PBE predicts that Ti2AlN3 (space group P63mc) has a C33 of 287.9 GPa and a C44 of 72.93 GPa.
LDA gives zinc-blende GaN (space group F-43m) a theoretical band-gap energy of 1.7 eV. When it is measured, the band gap is 3.24 eV (zincblende, 300 K, direct).
rev-vdW-DF2 gives GeSc2SeTe3 (space group R3m) an atomic volume of 28 Å3/atom.
HSEsol gives Ge3Si (space group P3m1) a theoretical lowest direct band-gap energy E_dir of 0.596 eV.
PET-OMat-S (machine-learned potential) gives CoAg (space group P-6m2) a C44 of 32.17 GPa.
PW91 gives Sc2O2Se (space group I4/mmm) (remark: doubtful: it includes the strain energy of another functional's geometry) a heat of formation of -2.9 eV/atom.
MACE-MPA-0+D3(BJ) (machine-learned potential) predicts that YInN2 (space group P-4m2) has an incompressibility of 103 GPa.
LDA predicts that Sn2SSeTe2 (space group P3m1) (remark: doubtful: it includes the strain energy of another functional's geometry) has a heat of formation of -0.1 eV/atom.
HSE06@PBE gives Ge2Bi2SeTe4 (space group Cm) a theoretical lowest direct band-gap energy E_dir of 0.443 eV.
PBE predicts that ScTaS2Te2 (space group P3m1) (remark: doubtful: it includes the strain energy of another functional's geometry) has a heat of formation of -0.9 eV/atom.
PW91 gives CaZn3O4 (space group Fmm2) (I-4-ordered) (remark: doubtful: it includes the strain energy of another functional's geometry) a ΔE vs. I-42m order of 0.014 meV per atom.
SevenNet-0 (machine-learned potential) predicts that Cu3Ga (space group Pm-3m) (on the lattice of Ni3Ga) (remark: without LO-TO splitting) has a highest Γ-point phonon frequency of 250 cm⁻¹.
MACE-MPA-0 (machine-learned potential) gives SrSnNb2O6 (space group P4/mmm) a softest optical mode frequency at q = 0 (negative if unstable) of -58.96 cm⁻¹.
PBEsol predicts that CoPt4Pd3Si8 (space group Pm) (under uniaxial strain of +2.4% in the [100] direction) has an electronic density of states near the Fermi level (within about 0.4 eV) of 0.255 states/eV per atom, a strain energy per atom of 4.612 meV per atom and a σ_uniaxial (tensile > 0) of 4.294 GPa.
PBEsol gives CaLaRu2O6 (space group Fm-3m) (using the BaLaRu2O6 cell parameters) a net magnetization of 0.3 μ_B/atom.
HSE06@PBE gives HfSiO4 (space group Cmmm) a theoretical band-gap energy of 3.8 eV. In the lab, HfSiO4 (amorphous) shows a band gap of 6.0 eV.
PBEsol predicts that Pd3NiGe2Si2 (space group Pm) (-1% biaxial strain parallel to (001)) has an atomic volume of 14 Å3/atom.
LDA gives In5Sc3N8 (space group P222) (remark: doubtful: it includes the strain energy of another functional's geometry) a ΔE vs. Cmm2 order of 2.651 meV per atom.
PBE gives Sc4AlN5 (space group I4/mmm) an incompressibility of 201 GPa.
PBE gives Hf2TiSiO8 (space group Cmm2) (-2% biaxial strain parallel to (100)) a unit-cell parameter a of 6.600 Å, a cell parameter along the b axis of 6.483 Å, a c lattice constant of 5.985 Å, a ρ of 7.274 g/cm³, a nearest-neighbor distance averaged over all atoms of 1.882 Å and a shortest center-to-vertex distance in the Si coordination polyhedron of 1.804 Å.
GFN1-xTB (tight binding) gives SnSi4Ge5 (space group R3m) ((0001) biaxial strain, ε_∥ = -3%, ε_⊥ = 0) an electronic density of states near the Fermi level (within about 0.2 eV) of 0.103 states/eV per atom.
PBEsol gives KLaTi2O6 (space group Fm-3m) an electron effective mass of 0.56 mₑ.
r2SCAN predicts that DyHf2Zr (space group Pmm2) has a net magnetization of 1.3 μ_B/atom.
PBE predicts that Au (space group Im-3m) has an electronic density of states near the Fermi level (within about 0.2 eV) of 0.293 states/eV per atom, an average band velocity magnitude at E_F of 13.72 10⁵ m/s, a C11 of 131.4 GPa, a C12 of 140.7 GPa and a C44 of 54.19 GPa.